Simulation summary

* 6-atom Mn cluster on β-Si3N4(10-10) with 4.5 NH2 and 4.5 NH per nm², lowest-energy geometry found, no chemical reaction with the support: GGA-PBEsol (remark: the same calculation in r2SCAN+rVV10 missed its lab check; a cluster changed between flat and heaped in this method; its magnetic state differs between methods; the flat form isn't level) cluster binding energy per atom vs. separated adatoms on the surface (positive = bound) 1.76 eV, single-atom removal energy, referenced to an isolated adatom on the surface 3.77 eV, E_b = (E_slab + n E_atom − E_cluster/slab)/n 2.44 eV, energy to split into supported clusters of 3 and 3 atoms 4.58 eV